First-principles data

| crystal | space group | system | functional | remark | result |
|---|---|---|---|---|---|
| Cd1 Hg1 Te4 Zn2 (010) surface | No. 8 | 11.1 Å film | PBEsol+D3(BJ) | - | ionization potential (IP) 5.2 eV |
| Bi3 K1 Mg2 Zn2 | No. 166 | - | DFT-r2SCAN | - | cell volume per atom 30 Å^3/atom |
| Cr13 Mo3 | No. 38 | Fe substitutional on Cr (Fe_Cr) (site 3 of 7), 1 in 26 | DFT-r2SCAN | doubtful: the cells may differ in a second way, such as a distortion that only some of them made, so their differences needn't come from the stated change | average distance from the dopant site to its 14 nearest neighbors 2.761 Å |
| NbSnS2Se2 | P-3m1 | - | SCAN+rVV10 | - | density of states within about 0.4 eV of the Fermi energy 0.301 states/eV per atom |
| Er1 Se2 Tl1 (11-20) surface | No. 166 | 4.1 Å film | PET-OMat-S (machine-learned potential) | - | surface energy per unit area 0.4 J/m^2 |
| Au1 Ni5 Te8 | No. 119 | neutral Te vacancy (V_Te) (next to 4 Ni), 28-atom cell | DFT-HSE06 | - | density of states within about 0.4 eV of the Fermi energy 0.399 states/eV per atom |
| Ag1 Ir1 La2 (10-10) surface | No. 166 | 12.1 Å film | DFT-HSE06 | doubtful: it includes the strain energy of another functional's geometry | surface energy per unit area 0.8 J/m^2 |
| C4 Ta1 Zr4 (100) surface | No. 87 | 14.5 Å film | DFT-r2SCAN | - | average distance from each atom to its closest neighbor 2.181 Å; film thickness t from the outermost nuclear positions 13.80 Å; shortest interatomic distance d_min 2.016 Å |
| Ge1 La1 P1 Ru2 | No. 107 | - | DFT-PBEsol | without LO-TO splitting | highest Γ-point phonon frequency 368 cm⁻¹ |
| Al1 Ge3 Pt4 Sr2 | No. 115 | In substitutional on Ge (In_Ge) (4-fold site), 1 in 12 | DFT (LDA) | - | density of states within about 0.4 eV of the Fermi energy 0.537 states/eV per atom |
| Cr1 Fe1 Sb4 (110) surface | No. 10 | 11.1 Å film | DFT-PBEsol | - | work function Φ 4.5 eV |
| As2 Hf1 Ni1 (100) surface | No. 129 | 7.6 Å film | HISS | - | density of states within about 0.2 eV of the Fermi energy 0.423 states/eV per atom |